At the DFT-r2SCAN level, ferroelectric orthorhombic ZrO<sub>2</sub> (space group Pca21) with 1.56% of the anion sites occupied by N and 1.56% by F (no applied stress, Zr<sub>32</sub>O<sub>62</sub>NF supercell, polarity inversion in 32 f.u. via the lowest-energy unconstrained route found) (remark: not checked against measurements; its saddle is one of uniform reversal) shows a ferroelectric switching barrier of 41.1 meV per formula unit.
At the r2SCAN ΔSCF on r2SCAN+rVV10 geometries level, a Cl atom (in BCl2; bonded to B, and to Cu of the surface) of the adsorbed product of the step BCl3 → BCl2* + Cl* on uncovered (111) face of copper (surface coverage 1.14 nm⁻²) (remark: its lab check passed, but had no case like this; the product may have lower forms) shows a Cl 2p3/2 core-level binding energy (CLBE, Fermi-level reference, aligned to one measured peak) of 199.09 eV.
At the PW6B95-D3(BJ)//ωB97X-D3(BJ) level, the entrance-channel complex of the gas-phase HfCl<sub>4</sub> + CH<sub>3</sub>SH → Hf(CH<sub>3</sub>S)Cl<sub>3</sub> + HCl protolysis (spin singlet) (remark: not checked against measurements) shows an enthalpy relative to the separated reactants at 298 K of -57.0 kJ mol⁻¹.
At the DFT-PBEsol level, ferroelectric orthorhombic (Pca2_1) ZrO<sub>2</sub> with 3.12% uncompensated oxygen vacancies (per O site) (in-plane lattice fixed to that of the (001)-oriented polar phase under 0% biaxial strain, own lowest-energy orientation, Zr<sub>32</sub>O<sub>62</sub> supercell) (remark: not checked against measurements) shows a film energy relative to the polar orthorhombic phase (Pca2_1) film of 0.0 meV per formula unit.
According to DFT-r2SCAN, a Ga atom (bonded to 4 O; 3.59 Å from the defect) at two interstitial H from a split H2 (charge 0; as one H on metal and a hydroxyl; the metals nearest to either H are In at 1.9 Å, In at 2.4 Å, Ga at 2.4 Å, In at 2.5 Å and In at 2.9 Å) in a-In-Ga-O (cation ratio In:Ga = 3:1) (remark: not checked against measurements; a learned potential made the glass; with the core hole its sign may differ) has an initial-state Ga 1s core-level binding energy shift relative to the Ga average in the defect-free film of -0.05 eV and an initial-state gallium 1s core-electron binding energy minus that of the same atom without the defect of -0.01 eV.
According to LAK ΔSCF on r2SCAN geometries, an Al atom (bonded to 5 O at 1.81 to 1.95 Å; bonded to the added O; 3.0 Å into the amorphous Al2O3 from the electrode's outer plane) at interstitial O (1.3 Å outside the electrode's outer plane) in a stack of amorphous Al<sub>2</sub>O<sub>3</sub> capacitor with W(110) electrodes and 6.2 excess O atoms per nm² (remark: atoms' shifts narrowly missed their lab check; one small model of the interface; the stack has a lower, rebuilt form; the shift's zero is unsure by a few tenths of an eV; the frozen core made Al's shifts 12% off in test molecules) has an Al 2p BE shift (reference: mean peak position in defect-free amorphous Al<sub>2</sub>O<sub>3</sub>, 3–5.5 Å from the metal) of -0.01 eV.
According to r2SCAN+rVV10, a top Sr atom (originally bonded to 7 F) carrying 2 CO on (111) facet of SrF<sub>2</sub> (A = 1.29 nm² per surface cell) (remark: a state may be metastable) has a Bader charge of the Sr atom of 1.72 e, a net Bader charge of all ligands of -0.02 e, an outward movement of the Sr atom of 0.58 Å, a d<sub>min</sub>(Sr–surface) of 2.42 Å and a number of surface bonds retained by the Sr atom of 7.
According to ωB97M-V/C-PCM//B3LYP-D4, H<sub>3</sub>PO<sub>4</sub>-mediated Si–N bond hydrolysis in Si(OH)<sub>3</sub>–N(CH<sub>3</sub>)SiH<sub>3</sub> (SiCN cluster model) in water (plus 3 explicit H2O, etchant conc. 1 M, proceeding associatively) (remark: this method missed its lab check; another of the molecules may react from a side branch more easily; ωB97M-V's Si-N barriers are far below those from measured etch rates) has a maximum Gibbs energy rise from the reactants or any minimum to a later transition state at 25 °C of 33.2 kJ mol⁻¹ and a log10 k (Eyring, per bond, k in s⁻¹, 25 °C, 1 M etchant) of 7.0.
According to HISS, Al on Ga's site next to a vacancy of O in β-Ga2O3 (C2/m) (on the Ga site with 6 O neighbours at a mean 2.00 Å and the O site with 3 Ga neighbours at a mean 1.87 Å, net spin 1 μB at charge +1 and 0 μB at charge 0, in a metastable form at charge +1) (remark: one charge is never the lowest (negative U); the pair isn't bound at some charges; from an extrapolated curve; such barriers missed their lab check, and real ones can be far lower) has a classical e⁻ capture barrier (CCD curve crossing, q<sub>initial</sub> = +1) of 0.20 eV.
According to rev-vdW-DF2, the dissociation of adsorbed SiClCH₂CHCH₂ into adsorbed SiCH₂CHCH₂ and Cl on Ni/Si-terminated NiSi(010) (b < a < c setting) (remark: this method missed its lab check) has an activation energy from the adsorbed reactant of 0.30 eV.
At the DFT-r2SCAN level, an In atom (bonded to 6 O; 2.92 Å from the defect) at an O vacancy holding two H (charge 0; as two H on metals; the missing O was bonded to 4 In; nearest metals In at 2.0 Å, In at 2.2 Å, In at 2.3 Å, In at 2.4 Å and In at 3.3 Å) in In<sub>2</sub>O<sub>3</sub> with an amorphous structure (remark: such values missed their lab check, which had only other elements; a learned potential made the glass) shows a ¹¹⁵In quadrupolar coupling constant C_Q of 200 MHz and a η<sub>Q</sub> of 0.24.
At the DFT-r2SCAN level, the H<sub>i</sub>–Ge<sub>Y</sub> complex in cubic Y<sub>2</sub>O<sub>3</sub> (charge +2, C1 symmetry, local vibrational mode: the 3rd highest of 3 found about its light atoms, a bend or wag of H across its bond to O) shows a harmonic wavenumber ν̃ of 893 cm⁻¹, a wavenumber ν̃ in the harmonic approximation for ²H on the defect's H site of 657 cm⁻¹ and a ¹⁸O-labelled mode wavenumber in the harmonic approximation (label replacing one ¹⁶O at 0.99 Å from the H of the defect) of 891 cm⁻¹.
According to r2SCAN+rVV10, a surface Ta atom (bonded to 10 Ta, and to 2 C and Pt of the adsorbate; 0.1 Å above the adsorbate-free surface's top heavy atom; one of 2 alike) beside reacted Pt(MeCp)Me3 (split into C8H13Pt (on Ta) and CH3 (on Ta)) on bare Ta(110) (coverage 0.81 per nm²) (remark: other products may be lower) has a shortest Ta-Ta bond distance of 2.83 Å, a length of the longest tantalum–tantalum bond of 3.39 Å, a shortest Ta–C bond length to the adsorbate of 2.48 Å, a longest surface–adsorbate Ta–C bond of 2.83 Å and a Ta–Pt bond length to the adsorbate of 2.71 Å.
According to HSE06 ΔSCF on r2SCAN geometries, a Zn atom (neighbours O at 1.91, 2.01 and 2.05 Å; H at 1.64 Å; nearest metal Ga at 3.00 Å; 1.64 Å from the defect) at an O vacancy with one H 2.1 Å away (charge -1; as H on metal; the missing O was bonded to 1 In, 1 Ga and 1 Zn; the metals nearest to the vacant site are Zn at 1.5 Å, Ga at 1.6 Å, In at 2.4 Å, Ga at 3.1 Å and Zn at 3.3 Å) in amorphous In-Ga-Zn-O (In:Ga:Zn = 1:3:2) (remark: not checked against measurements; a learned potential made the glass; the structure isn't a minimum in HSE06; metals trap two of the electrons, and in HSE06 such forms are almost never as stable as charge +1; without the cell's charged background, about 0.2 eV higher per unit of positive charge) has a Zn 2p binding energy relative to the average for zinc in the defect-free film of -0.32 eV.
At the DFT-HSE06 level, the O<sub>C</sub>–B<sub>C</sub> complex in C (Fd-3m, #227) (most favourable atomic arrangement for each defect charge) shows a ΔE<sub>f</sub> (q = 0) at a hydrostatic volume change ΔV/V<sub>0</sub> = -1.5% of 166 meV, a ΔE<sub>f</sub> (q = 0) at a hydrostatic volume change ΔV/V<sub>0</sub> = +1.5% of -165 meV, a formation energy shift for q = 0 under -2% in-plane biaxial strain on (001), energetically preferred orientation of 299 meV, a formation energy shift for q = 0 under +2% in-plane biaxial strain on (001), energetically preferred orientation of -444 meV, a strain-induced shift in formation energy for the lowest-energy defect orientation, uniaxial stress along [110], -1% strain, q = 0 of 16 meV and a strain-induced shift in formation energy for the lowest-energy defect orientation, uniaxial stress along [110], +1% strain, q = 0 of -194 meV.
According to RPBE on r2SCAN+rVV10 geometries, a w-AlN(0001) capacitor (Pt(111) electrodes, shorted, V = 0) (8 cation planes thick, fcc Pt strained to fit the film, single domain, with 1/3 O added for each outermost cation at its top interface, polarized away from the top interface) (remark: not checked against measurements; an electrode reconstructed; an interface reacted) has an out-of-plane electric field in the film (negative when opposite to the polarization) of 0.8 MV/cm.